Simulation summary

Q: What does MACE-MPA-0+D3(BJ) (machine-learned potential) give for SiSSe (I-4m2, #119)?
A: The enthalpy of formation is -0.51 eV per atom.

Task: estimate the HSE06+D3(BJ) result for SbSe₂ (Pa-3, #205) (remark: doubtful: it includes the strain energy of another functional's geometry).
Answer: enthalpy of formation 0.04 eV per atom

Q: What does HSE06 hybrid DFT give for intermetallic Au₃Mg (I4/mmm, #139) (+1% strain applied along the [001] axis)?
A: The calculated band-gap energy is 0.00 eV.

Q: What does rVV10 give for C₁₀H₄F₃NO₂S (P2₁/c, #14) (at 2 GPa)?
A: The minimum optical phonon frequency ω_min at the Γ point (imaginary modes negative) is 20.50 cm-1.

Q: What does r2SCAN+D4 give for intermetallic BaMg₆Ag₄ (P-6m2, #187)?
A: The electronic density of states near the Fermi level (within about 0.4 eV) is 0.516 states/eV per atom.

Q: What does r2SCAN meta-GGA give for HfGeN2O (I4mm)?
A: The CBM effective mass is 0.20 m₀.

Task: estimate the HSE06 hybrid DFT result for Heusler MnRh₂Si.
Answer: magnetization M 1.26 μB per atom

Task: estimate the HSE06+D3 result for copper(I) dicyanamide (CuC₂N₃) (Cmcm, #63) (-1% strain applied along the [001] axis).
Answer: calculated direct gap Eg,dir 4.156 eV

Task: estimate the DFT (PBEsol) result for hafnium platinum nickel silicide (Hf₂PtNiSi₂) (R3m, #160) (remark: doubtful).
Answer: static k value 21.9

Task: estimate the optPBE-vdW result for Co₃GeTe₄ (I-42m, #121) (spin-restricted).
Answer: electronic density of states near the Fermi level (within about 0.4 eV) 1.098 states/eV per atom

Q: What does r2SCAN meta-GGA give for ordered SrZr₀.₅Ti₀.₅O₃ (P4/mmm, #123) (constrained to the Ca₂ZrTiO₆ lattice) (remark: doubtful)?
A: The CBM effective mass is 0.70 m₀.

Task: estimate the PBEsol+SOC result for intermetallic LiLuNiSn (F-43m, #216).
Answer: directionally averaged hole effective mass (harmonic mean) 0.290 m₀

Task: estimate the MACE-MPA-0 (machine-learned potential) result for Eu₂O₂Te (P-3m1, #164).
Answer: minimum optical phonon frequency ω_min at the Γ point (imaginary modes negative) 60.28 cm-1

Q: What does MS-PBEl give for K2IrCl2Br4 (I4/mmm) (remark: doubtful: it includes the strain energy of another functional's geometry)?
A: The enthalpy of formation is -0.98 eV per atom.

Q: What does MS0 give for silver chromium thiophosphate (AgCrP₂S₆) (P2/c, #13) (+2.4% strain applied along the [001] axis) (remark: not the ground state)?
A: The maximum site-projected spin moment is 2.917 μB.

Task: estimate the DFT (PBEsol) result for FeCo2Ge4 (C2/m).
Answer: volume 14.2 Å³/atom

Q: What does r2SCAN+D3(BJ) give for C₇H₃ClN₂O₂ (P-1, #2) (at 6 GPa)?
A: The CBM effective mass is 3.41 m₀.

Task: estimate the r2SCAN+D3(BJ) result for AuS₂Cl (C222₁, #20) (+1% strain applied along the [100] axis) (remark: doubtful: two programs disagree under rev-vdW-DF2).
Answer: directionally averaged hole effective mass (harmonic mean) 0.815 m₀

Task: estimate the rVV10 result for C₁₆H₁₁IS (P1, #1).
Answer: volume 11.3 Å³/atom

Task: estimate the TM result for tin iridium oxide (SnIr₃O₈) (Immm, #71) (remark: doubtful: it includes the strain energy of another functional's geometry).
Answer: enthalpy of formation -1.02 eV per atom

Task: estimate the MACE-MPA-0 (machine-learned potential) result for RuIr8 (I4/mmm) (+1.5% uniaxial strain along [100]).
Answer: volume 14.4 Å³/atom

Q: What does DFT (PBEsol) give for ordered Mg₀.₅Zn₀.₅S (P-4m2, #115) (biaxially strained by -0.75% in the (001) plane)?
A: The volume is 20.7 Å³/atom.

Q: What does MACE-MPA-0 (machine-learned potential) give for B2 uranium monoarsenide?
A: The vL (polycrystal) is 3.386 km/s, the isotropic aggregate VS is 1.500 km/s and the elastic-constant Debye temperature TD is 181.9 K.

Q: What does PET-MAD-S 1.6 (machine-learned potential) give for Ga₃B₃As₄Sb₂ (P3m1, #156) (biaxially strained by -3.6% in the (0001) plane)?
A: The E(ε) − E(0) is 27.82 meV per atom and the ⟨σ∥⟩ (tension positive) is -6.641 GPa.

Q: What does MACE-MPA-0 (machine-learned potential) give for CsMg₄PAs₂ (P4/mmm, #123)?
A: The G_Hill is 13.95 GPa, the polycrystalline Young's modulus (Hill) is 34.25 GPa, the single-crystal elastic constant C11 is 58.24 GPa, the single-crystal elastic constant C12 is 13.20 GPa, the single-crystal elastic constant C13 is 5.39 GPa and the single-crystal elastic constant C33 is 33.38 GPa.

Task: estimate the PET-OMat-S (machine-learned potential) result for strontium palladium selenide (SrPdSe) (I4₁md, #109).
Answer: minimum optical phonon frequency ω_min at the Γ point (imaginary modes negative) 52.20 cm-1

Q: What does DFT-LDA give for dimanganese diphosphate (Mn₂P₂O₇) (C2/m, #12) (constrained to the Co₂P₂O₇ lattice)?
A: The calculated band-gap energy is 1.21 eV.

Task: estimate the r2SCAN meta-GGA result for NpTe (Pm-3m).
Answer: magnetization M 2.50 μB per atom

Task: estimate the MS-B86bl result for cobalt aluminum silicide (Co₄Al₃Si) (P4/mmm, #123) (at 10 GPa).
Answer: magnetization M 0.17 μB per atom

Q: What does r2SCAN meta-GGA give for intermetallic Ta₂W₄Mo (R-3m, #166) (-2.4% strain applied along the [0001] axis)?
A: The calculated band-gap energy is 0.00 eV.

Q: What does BEEF-vdW give for intermetallic Ta₄Nb₇ (P-1, #2) (biaxially strained by -0.5% in the (001) plane)?
A: The electronic density of states near the Fermi level (within about 0.4 eV) is 1.427 states/eV per atom.

Task: estimate the r2SCAN meta-GGA result for intermetallic CrPt₇ (I4/mmm, #139) (-1.5% strain applied along the [001] axis).
Answer: electronic density of states near the Fermi level (within about 0.2 eV) 1.290 states/eV per atom, spin polarization near the Fermi level 36.38 %, maximum site-projected spin moment 3.112 μB and axial stress under uniaxial loading (tensile positive) -2.804 GPa